{"compound": "O interstitial near the amorphous Al2O3/amorphous SiO2 interface", "system": "0.1 Å into the amorphous SiO2 from interface 2, bonded to 1 Al + 1 O at charge +1, bonded to 3 Al at charge -2", "method": "TASK", "remark": "one site in one model; shallow levels aren't counted", "stable charge with the Fermi level at the VBM of amorphous Al2O3 [e]": 1, "stable charge with the Fermi level at the CBM of amorphous Al2O3 [e]": -2}
{"compound": "step SiH2Cl2* → SiH2Cl* + Cl* on EtCp-precovered CoSi(100) (Co/Si termination, 1.9 EtCp nm⁻²)", "system": "1.56 nm² cell", "method": "r2SCAN+rVV10//rev-vdW-DF2", "remark": "not checked against measurements; it may split as it lands; the slab's lower magnetic state isn't used", "reaction energy (each species adsorbed separately) [eV]": -0.14}
{"compound": "substrate-free Hf0.5Zr0.5O2 film with a thickness of 5 cation layers, cut parallel to the (111) plane of the polar Pca21 crystal", "system": "polar axis c, Hf and Zr in alternate planes, at -1.5% biaxial strain, with 1 × (OH⁻ added on the positive face and H⁺ added on the negative face) per 44 Å² cell", "method": "r2SCAN+rVV10", "remark": "not checked against measurements; the bare film is only metastable; sensitive to the arrangement of H", "change in ionisation energy from the bare film (from the bulk band edge, mean of both faces) [eV]": -0.64}
{"compound": "hexagonal Ti", "space_group": "P63/mmc, #194", "system": "freestanding 2.9 nm (10-11) film, 26 atomic layers, both faces Ti-terminated and cut 0.37 Å above the next layer, 300 K, current along [1-210]", "method": "r²SCAN", "remark": "not checked against measurements; magnetic here, unlike the bulk, perhaps spuriously; functionals differ widely on its moments", "ballistic conductance per width (Fermi level shifted by -0.2 eV) [G₀/nm]": 21.3, "ballistic conductance per width (Fermi level shifted by -0.1 eV) [G₀/nm]": 20.1, "ballistic conductance per width (Fermi level shifted by +0.1 eV) [G₀/nm]": 22.0, "ballistic conductance per width (Fermi level shifted by +0.2 eV) [G₀/nm]": 25.9}
{"compound": "bare monoclinic-phase HfO2 (001) substrate", "system": "C atom (bonded to O, and to O and Hf of the surface) of intact adsorbed CO, coverage 0.95 per nm²", "method": "r2SCAN ΔSCF on r2SCAN+rVV10 geometries", "remark": "not checked against measurements; the surface is metastable, as it has a lower form; a bond of the surface opens", "initial-state part of the C 1s shift (relative to C bonded to O in gaseous CO) [eV]": 1.02}
{"compound": "hexagonal WC", "space_group": "P-6m2, #187", "system": "vacancy-assisted La migration, on W's site, paired with a vacancy of W, rich limits set by the pure elements or spontaneous vacancies, ignoring other compounds", "method": "optB86b-vdW on r2SCAN geometries", "remark": "the same calculation in r2SCAN missed its lab check; may not be converged with the cell's size; diffusion in real samples may be far faster", "activation energy of diffusion with equilibrium vacancies (W-rich) [eV]": 9.15, "activation energy of diffusion with equilibrium vacancies (C-rich) [eV]": 8.66}
{"compound": "cubic AlRu", "space_group": "Pm-3m, #221", "system": "vacancy-assisted vanadium migration, on Al's site, paired with a vacancy of Al, rich limits set by the pure elements or spontaneous vacancies, ignoring other compounds", "method": "r²SCAN", "remark": "this method missed its lab check; a lower, disordered structure isn't counted; a lower path may be missing; the vacancy wasn't relaxed in its final electronic state; diffusion in real samples may be far faster", "activation energy of diffusion with equilibrium vacancies (Ru-rich) [eV]": 6.07, "activation energy of diffusion with equilibrium vacancies (Al-rich) [eV]": 7.49}
{"compound": "hexagonal MoSi2", "space_group": "P6222, #180", "system": "C40 structure, in shear on (11-21) along [1-100], other stresses relaxed", "method": "r²SCAN", "remark": "treated as a metal, though r2SCAN gives it a small gap", "volume change (at 1.4% shear strain) [%]": 0.0, "volume change (at 3.5% shear strain) [%]": 0.1, "volume change (at 7% shear strain) [%]": 0.4, "volume change (at 10.5% shear strain) [%]": 0.9, "volume change (at 14% shear strain) [%]": 1.6, "volume change (at 17.5% shear strain) [%]": 2.5}
{"compound": "a-In–Ga–Zn–O with cation ratio In:Ga:Zn = 2:1:1", "system": "In atom (bonded to 6 O; 2.96 Å from the defect) at an O vacancy holding one H (charge -1; as H on metal; the missing O was bonded to 1 In, 1 Ga and 1 Zn; nearest metals Zn at 1.5 Å, Ga at 1.8 Å, In at 2.0 Å, Ga at 2.7 Å and Zn at 3.5 Å)", "method": "HSE06 on r2SCAN geometries", "remark": "such values missed their lab check, which had only other elements; a learned potential made the glass; the structure isn't a minimum in HSE06; it may ionize in a larger cell; metals trap two of the electrons, and in HSE06 such forms are almost never as stable as charge +1", "quadrupole coupling C_Q of ¹¹⁵In [MHz]": 141}
{"compound": "cubic ScAl2", "space_group": "Fd-3m, #227", "system": "freestanding 0.36 nm (110) film, 3 atomic layers, both faces Al-terminated", "method": "RPBE on rescaled r2SCAN geometries", "largest atomic magnetic moment [μB]": 0.19, "lowest atomic magnetic moment (negative if opposed to the largest) [μB]": -0.05, "net sum of the atomic magnetic moments (per 8-atom cell) [μB]": 0.35}
{"compound": "CH2* dissociation to CH* and H* on the Al/Rh-terminated RhAl(110) surface at a preadsorbed Al(CH3) coverage of 5.9 nm⁻²", "system": "1.01 nm² cell", "method": "rev-vdW-DF2", "remark": "this method missed its lab check on clean surfaces' barriers; the surface itself rearranges; only an estimate, as no saddle converged", "activation barrier from the adsorbed reactant [eV]": 1.48, "energy of the transition state less that on the clean surface, both relative to the gas [eV]": 1.53}
{"compound": "pseudomorphic Al0.25Ga0.75N on GaN(0001)", "system": "N atom (bonded to 4 Ga at 1.86 to 2.01 Å; 3.2 Å from the defect's centre; 6.1 Å into the GaN from the interface at the N face (000-1) of GaN) at an N vacancy (charge +3; 6.2 Å into the GaN from the interface at the N face (000-1) of GaN) in a stack", "method": "HSE06 ΔSCF", "remark": "atoms' shifts narrowly missed their lab check; one small model of the interface; the alloy is an ordered stand-in", "core-level N 1s binding-energy shift (relative to the same atom without the defect) [eV]": 1.29}